Calculations on the (100) Ir1 Si2 Y2 surface (space group P4/mbm, tetragonal) (6.4 Å film) with optB88-vdW yield a computed E_g of 0.00 eV. Calculations on As1 Br2 Sb1 Sr4 (space group I-4m2, tetragonal) with HSE yield a computed E_g of 1.82 eV.